Simulation summary

crystal & case & theory & remark & log10 of the rate constant of crossing the barrier in s⁻¹ (from the adsorbed state, 100 °C) & log10 of the rate constant of crossing the barrier in s⁻¹ (from the adsorbed state, 200 °C) & log10 of the rate constant of crossing the barrier in s⁻¹ (from the adsorbed state, 300 °C) & log10 of the rate constant of crossing the barrier in s⁻¹ (from the adsorbed state, 400 °C) \\
\hline
SiO$_2$(101) (α-cristobalite, 4.9 single silanols/nm²) & reaction Al-O-H* + LaCp3 → Al-O-La(C5H5)2* + CpH (next cycle's ligand exchange; following O-H* + AlMe3 → O-AlMe2* + CH4 and then O-AlMe2* + H2O → O-AlMe(OH)* + CH4 and then O-AlMe(OH)* + H2O → O-Al(OH)2* + CH4; the grafted Al is bonded to one O and one OH of the surface), simulation box cross-sectional area: 1.63 nm2 & transition-state theory on r2SCAN+rVV10 & this method missed its lab check on barriers; the products lie above the transition state; the reference surface relaxed to a lower form; the starting fragment isn't quite the equation's & 8.4 & 9.4 & 10.0 & 10.5 \\